Simulation summary

With r²SCAN+rVV10, we obtain for LaSb3 [No. 12] a Sb 5p orbital occupancy per atom of 3.3 and an occupied Sb 5p band center relative to the Fermi level of -3.01 eV.